formula  symmetry  system  theory  remark  result
CrB-type ScSi  -  -  CHGNet 0.3.0 (machine-learned potential)  -  atomic volume 18.3 Å3/atom
tetragonal PbSrTi₂O₆  #123  at 2 GPa  PET-OMat-S (machine-learned potential)  -  atomic volume 12.2 Å3/atom
tetragonal Hf₄Ni₄TlInSb₂  #82  -  PET-OMat-S+D3(BJ) (machine-learned potential)  without LO-TO splitting  highest Γ-point phonon frequency 240 cm⁻¹
monoclinic AgZnBi  #12  +2.4% biaxial strain in the (010) plane  optB88-vdW  -  calculated E_gap 0.00 eV